InGaZnO₄ (amorphous, low density, 4.75 g/cm³), O atom (bonded to 3 In; 3.38 Å from the defect) at an O vacancy holding one H (charge -1; as H on metal; the missing O was bonded to 2 In and 1 Zn; nearest metals In at 1.4 Å, In at 2.4 Å, Zn at 2.6 Å, Ga at 3.1 Å and In at 3.7 Å) by DFT-r2SCAN (remark: not checked against measurements; a learned potential made the glass; metals trap two of the electrons, and in HSE06 such forms are almost never as stable as charge +1; without the cell's charged background, about 0.2 eV higher per unit of positive charge; with the core hole its sign may differ) → initial-state O 1s binding-energy shift (relative to its element's mean in the defect-free film) -0.06 eV, initial-state O 1s binding-energy shift (relative to the same atom without the defect) -0.09 eV
amorphous InGaZnO_x (In/Ga/Zn molar ratio 1/3/6), O atom (bonded to 1 Ga and 3 Zn; 2.97 Å from the defect) at an O vacancy holding one H (charge +1; as H on metal; the missing O was bonded to 1 Ga and 3 Zn; nearest metals Zn at 1.8 Å, Zn at 1.9 Å, Zn at 2.3 Å, Ga at 2.8 Å and Zn at 3.3 Å) by DFT-r2SCAN (remark: not checked against measurements; a learned potential made the glass; without the cell's charged background, about 0.2 eV higher per unit of positive charge; with the core hole its sign may differ) → initial-state O 1s binding-energy shift (relative to its element's mean in the defect-free film) 0.41 eV, initial-state O 1s binding-energy shift (relative to the same atom without the defect) 0.22 eV
amorphous gallium zinc oxide with an atomic Ga:Zn ratio of 1:5, O atom (bonded to 4 Zn; 3.94 Å from the defect) at an O vacancy (charge 0; the missing O was bonded to 4 Zn; nearest metals Zn at 1.5 Å, Zn at 1.7 Å, Zn at 2.0 Å, Zn at 2.1 Å and Zn at 2.8 Å) by DFT-r2SCAN (remark: not checked against measurements; a learned potential made the glass; with the core hole its sign may differ) → initial-state O 1s binding-energy shift (relative to its element's mean in the defect-free film) -0.12 eV, initial-state O 1s binding-energy shift (relative to the same atom without the defect) 0.01 eV
amorphous indium zinc oxide with an atomic In:Zn ratio of 5:1, O atom (of a hydroxyl; neighbours In at 2.27 Å (which has 5 O), In at 2.39 Å (6 O), In at 2.43 Å (6 O); H at 0.976 Å; 0.98 Å from the defect) at interstitial H (charge +1; as a hydroxyl; nearest metals In at 2.4 Å, In at 2.5 Å, In at 2.6 Å, In at 2.8 Å and In at 3.3 Å) by DFT-r2SCAN (remark: not checked against measurements; a learned potential made the glass; without the cell's charged background, about 0.2 eV higher per unit of positive charge; with the core hole its sign may differ) → initial-state O 1s binding-energy shift (relative to its element's mean in the defect-free film) 0.63 eV, initial-state O 1s binding-energy shift (relative to the same atom without the defect) 1.12 eV
amorphous InGaZnO_x (In/Ga/Zn molar ratio 2/1/3), O atom (bonded to 4 Zn; 3.17 Å from the defect) at an O vacancy (charge 0; the missing O was bonded to 2 In, 1 Ga and 1 Zn; nearest metals Ga at 1.7 Å, In at 2.1 Å, In at 2.4 Å, Zn at 2.7 Å and Zn at 2.9 Å) by DFT-r2SCAN (remark: not checked against measurements; a learned potential made the glass; it may ionize in a larger cell; with the core hole its sign may differ) → initial-state O 1s binding-energy shift (relative to its element's mean in the defect-free film) 0.42 eV, initial-state O 1s binding-energy shift (relative to the same atom without the defect) 0.14 eV
amorphous In₂O₃ (a-In₂O₃), O atom (bonded to 4 In; 3.28 Å from the defect) at an O vacancy (charge 0; the missing O was bonded to 4 In; nearest metals In at 1.6 Å, In at 1.8 Å, In at 2.2 Å, In at 2.5 Å and In at 3.6 Å) by DFT-r2SCAN (remark: not checked against measurements; a learned potential made the glass; with the core hole its sign may differ) → initial-state O 1s binding-energy shift (relative to its element's mean in the defect-free film) 0.14 eV, initial-state O 1s binding-energy shift (relative to the same atom without the defect) 0.13 eV
amorphous InGaZnO_x (In/Ga/Zn molar ratio 10/1/1), O atom (bonded to 3 In; 2.68 Å from the defect) at an O vacancy holding two H (charge +2; as one H on metal and a hydroxyl; the missing O was bonded to 3 In and 1 Zn; nearest metals In at 1.9 Å, In at 2.3 Å, Zn at 2.6 Å, In at 2.8 Å and In at 3.4 Å) by DFT-r2SCAN (remark: not checked against measurements; a learned potential made the glass; without the cell's charged background, about 0.2 eV higher per unit of positive charge; with the core hole its sign may differ) → initial-state O 1s binding-energy shift (relative to its element's mean in the defect-free film) 0.04 eV, initial-state O 1s binding-energy shift (relative to the same atom without the defect) 0.48 eV
amorphous indium zinc oxide with an atomic In:Zn ratio of 1:1, O atom (bonded to 2 In and 2 Zn; 2.82 Å from the defect) at an O vacancy holding one H (charge -1; as H on metal; the missing O was bonded to 1 In and 3 Zn; nearest metals Zn at 1.8 Å, Zn at 2.1 Å, In at 2.2 Å, Zn at 2.4 Å and Zn at 3.3 Å) by DFT-r2SCAN (remark: not checked against measurements; a learned potential made the glass; it may ionize in a larger cell; metals trap two of the electrons, and in HSE06 such forms are almost never as stable as charge +1; without the cell's charged background, about 0.2 eV higher per unit of positive charge; with the core hole its sign may differ) → initial-state O 1s binding-energy shift (relative to its element's mean in the defect-free film) -0.18 eV, initial-state O 1s binding-energy shift (relative to the same atom without the defect) -0.11 eV
amorphous In-Ga-Zn oxide (In:Ga:Zn = 2:1:2), O atom (bonded to 2 In and 1 Zn; 3.54 Å from the defect) at interstitial H (charge -1; as H on metal; nearest metals Zn at 1.8 Å, In at 1.8 Å, Zn at 3.0 Å, Ga at 3.0 Å and In at 3.0 Å) by DFT-r2SCAN (remark: not checked against measurements; a learned potential made the glass; usually not the lowest form at this charge; includes a lasting rearrangement of the glass; without the cell's charged background, about 0.2 eV higher per unit of positive charge; with the core hole its sign may differ) → initial-state O 1s binding-energy shift (relative to its element's mean in the defect-free film) -0.66 eV, initial-state O 1s binding-energy shift (relative to the same atom without the defect) 0.24 eV
amorphous InGaZnO_x (In/Ga/Zn molar ratio 3/1/1), O atom (bonded to 2 In, 1 Ga and 1 Zn; 3.53 Å from the defect) at an O vacancy (charge 0; the missing O was bonded to 3 In; nearest metals In at 1.7 Å, In at 2.0 Å, In at 2.6 Å, Zn at 3.3 Å and In at 3.6 Å) by DFT-r2SCAN (remark: not checked against measurements; a learned potential made the glass; with the core hole its sign may differ) → initial-state O 1s binding-energy shift (relative to its element's mean in the defect-free film) -0.26 eV, initial-state O 1s binding-energy shift (relative to the same atom without the defect) -0.21 eV
amorphous indium zinc oxide with an atomic In:Zn ratio of 1:2, O atom (of a hydroxyl; neighbours Zn at 1.98 Å (which has 4 O), Zn at 2.10 Å (5 O), Zn at 2.14 Å (5 O); H at 0.986 Å; 0.99 Å from the defect) at interstitial H (charge -1; as a hydroxyl; nearest metals Zn at 2.3 Å, Zn at 2.6 Å, Zn at 2.6 Å, Zn at 2.6 Å and Zn at 2.7 Å) by DFT-r2SCAN (remark: not checked against measurements; a learned potential made the glass; it may ionize in a larger cell; metals trap two of the electrons, and in HSE06 such forms are almost never as stable as charge +1; without the cell's charged background, about 0.2 eV higher per unit of positive charge; with the core hole its sign may differ) → initial-state O 1s binding-energy shift (relative to its element's mean in the defect-free film) 0.81 eV, initial-state O 1s binding-energy shift (relative to the same atom without the defect) 0.27 eV
amorphous indium gallium oxide with an atomic In:Ga ratio of 1:1, O atom (bonded to 1 In and 2 Ga; 2.72 Å from the defect) at an O vacancy holding one H (charge +1; as H on metal; the missing O was bonded to 1 In and 2 Ga; nearest metals Ga at 1.8 Å, Ga at 2.2 Å, In at 2.5 Å, Ga at 2.8 Å and In at 3.6 Å) by DFT-r2SCAN (remark: not checked against measurements; a learned potential made the glass; without the cell's charged background, about 0.2 eV higher per unit of positive charge; with the core hole its sign may differ) → initial-state O 1s binding-energy shift (relative to its element's mean in the defect-free film) -0.40 eV, initial-state O 1s binding-energy shift (relative to the same atom without the defect) 0.05 eV
amorphous InGaZnO_x (In/Ga/Zn molar ratio 5/1/3), O atom (bonded to 2 In, 1 Ga and 1 Zn; 3.82 Å from the defect) at an O vacancy (charge +2; the missing O was bonded to 3 In and 1 Zn; nearest metals In at 2.3 Å, In at 2.3 Å, Zn at 2.6 Å, In at 2.6 Å and In at 3.7 Å) by DFT-r2SCAN (remark: not checked against measurements; a learned potential made the glass; without the cell's charged background, about 0.2 eV higher per unit of positive charge; with the core hole its sign may differ) → initial-state O 1s binding-energy shift (relative to its element's mean in the defect-free film) 0.62 eV, initial-state O 1s binding-energy shift (relative to the same atom without the defect) -0.01 eV
amorphous InGaZnO_x (In/Ga/Zn molar ratio 2/2/1), O atom (bonded to 3 In; 2.03 Å from the defect) at interstitial H (charge +1; as a hydroxyl; nearest metals Zn at 2.4 Å, Zn at 2.6 Å, In at 2.7 Å, In at 2.7 Å and In at 2.8 Å) by DFT-r2SCAN (remark: not checked against measurements; a learned potential made the glass; without the cell's charged background, about 0.2 eV higher per unit of positive charge; with the core hole its sign may differ) → initial-state O 1s binding-energy shift (relative to its element's mean in the defect-free film) -0.22 eV, initial-state O 1s binding-energy shift (relative to the same atom without the defect) -0.01 eV
amorphous Ga₂O₃ (a-Ga₂O₃), O atom (bonded to 3 Ga; 2.48 Å from the defect) at an O vacancy (charge +2; the missing O was bonded to 3 Ga; nearest metals Ga at 2.3 Å, Ga at 2.4 Å, Ga at 2.7 Å, Ga at 3.0 Å and Ga at 3.3 Å) by DFT-r2SCAN (remark: not checked against measurements; a learned potential made the glass; without the cell's charged background, about 0.2 eV higher per unit of positive charge; with the core hole its sign may differ) → initial-state O 1s binding-energy shift (relative to its element's mean in the defect-free film) 0.49 eV, initial-state O 1s binding-energy shift (relative to the same atom without the defect) 0.27 eV
amorphous InGaZnO_x (In/Ga/Zn molar ratio 1/2/1), O atom (bonded to 1 In and 2 Ga; 2.64 Å from the defect) at interstitial H (charge +1; as a hydroxyl; nearest metals Ga at 2.4 Å, Ga at 2.4 Å, Zn at 2.4 Å, Ga at 2.7 Å and Zn at 2.9 Å) by DFT-r2SCAN (remark: not checked against measurements; a learned potential made the glass; without the cell's charged background, about 0.2 eV higher per unit of positive charge; with the core hole its sign may differ) → initial-state O 1s binding-energy shift (relative to its element's mean in the defect-free film) 0.31 eV, initial-state O 1s binding-energy shift (relative to the same atom without the defect) -0.02 eV
amorphous InGaZnO_x (In/Ga/Zn molar ratio 1/4/1), O atom (bonded to 3 Ga; 2.74 Å from the defect) at an O vacancy holding two H (charge 0; as two H on metals; the missing O was bonded to 1 In and 2 Ga; nearest metals Ga at 2.1 Å, Ga at 2.4 Å, In at 2.5 Å, Ga at 2.9 Å and Ga at 3.3 Å) by DFT-r2SCAN (remark: not checked against measurements; a learned potential made the glass; with the core hole its sign may differ) → initial-state O 1s binding-energy shift (relative to its element's mean in the defect-free film) -0.66 eV, initial-state O 1s binding-energy shift (relative to the same atom without the defect) 0.11 eV
amorphous indium gallium oxide with an atomic In:Ga ratio of 1:2, O atom (bonded to 1 In and 2 Ga; 3.18 Å from the defect) at an O vacancy (charge +2; the missing O was bonded to 4 Ga; nearest metals Ga at 2.1 Å, Ga at 2.1 Å, Ga at 2.1 Å, Ga at 2.2 Å and Ga at 3.3 Å) by DFT-r2SCAN (remark: not checked against measurements; a learned potential made the glass; without the cell's charged background, about 0.2 eV higher per unit of positive charge; with the core hole its sign may differ) → initial-state O 1s binding-energy shift (relative to its element's mean in the defect-free film) -0.32 eV, initial-state O 1s binding-energy shift (relative to the same atom without the defect) -0.11 eV
amorphous In-Ga oxide (In:Ga = 3:1), O atom (bonded to 3 In and 1 Ga; 3.02 Å from the defect) at an O vacancy holding one H (charge +1; as H on metal; the missing O was bonded to 3 In and 1 Ga; nearest metals In at 2.1 Å, In at 2.4 Å, In at 2.5 Å, Ga at 3.2 Å and Ga at 3.4 Å) by DFT-r2SCAN (remark: not checked against measurements; a learned potential made the glass; includes a lasting rearrangement of the glass; without the cell's charged background, about 0.2 eV higher per unit of positive charge; with the core hole its sign may differ) → initial-state O 1s binding-energy shift (relative to its element's mean in the defect-free film) 0.43 eV, initial-state O 1s binding-energy shift (relative to the same atom without the defect) 0.11 eV
amorphous InGaZnO_x (In/Ga/Zn molar ratio 1/3/2), O atom (neighbours Ga at 1.86 Å (which has 4 O), Ga at 1.88 Å (4 O), Ga at 2.20 Å (4 O); 2.91 Å from the defect) at an O vacancy holding one H (charge +1; as H on metal; the missing O was bonded to 1 In, 1 Ga and 1 Zn; nearest metals Zn at 1.7 Å, Ga at 2.0 Å, In at 2.6 Å, Ga at 3.1 Å and Ga at 3.2 Å) by DFT-r2SCAN (remark: not checked against measurements; a learned potential made the glass; without the cell's charged background, about 0.2 eV higher per unit of positive charge; with the core hole its sign may differ) → initial-state O 1s binding-energy shift (relative to its element's mean in the defect-free film) 0.15 eV, initial-state O 1s binding-energy shift (relative to the same atom without the defect) 0.57 eV
amorphous indium zinc oxide with an atomic In:Zn ratio of 1:5, O atom (bonded to 4 Zn; to 5 Zn without the defect; 3.97 Å from the defect) at interstitial H (charge -1; as a hydroxyl; nearest metals Zn at 2.3 Å, Zn at 2.3 Å, Zn at 2.6 Å, Zn at 2.7 Å and Zn at 2.9 Å) by DFT-r2SCAN (remark: not checked against measurements; a learned potential made the glass; it may ionize in a larger cell; metals trap two of the electrons, and in HSE06 such forms are almost never as stable as charge +1; without the cell's charged background, about 0.2 eV higher per unit of positive charge; with the core hole its sign may differ) → initial-state O 1s binding-energy shift (relative to its element's mean in the defect-free film) -0.70 eV, initial-state O 1s binding-energy shift (relative to the same atom without the defect) 0.08 eV
amorphous Ga-Zn oxide (Ga:Zn = 1:1), O atom (bonded to 2 Ga and 1 Zn; 3.00 Å from the defect) at an O vacancy holding one H (charge +1; as H on metal; the missing O was bonded to 2 Ga and 2 Zn; nearest metals Zn at 1.8 Å, Zn at 2.0 Å, Ga at 2.5 Å, Zn at 3.0 Å and Ga at 3.0 Å) by DFT-r2SCAN (remark: not checked against measurements; a learned potential made the glass; without the cell's charged background, about 0.2 eV higher per unit of positive charge; with the core hole its sign may differ) → initial-state O 1s binding-energy shift (relative to its element's mean in the defect-free film) -0.37 eV, initial-state O 1s binding-energy shift (relative to the same atom without the defect) -0.08 eV